Al6 Cu1 Pt3 [P3m1], (11-20) face, 6.3 Å thick
functional: DFT (r2SCAN)
mean nearest-neighbour distance: 2.496 Å
distance between the top and bottom atomic planes of the slab: 4.326 Å
shortest nearest-neighbor distance: 2.433 Å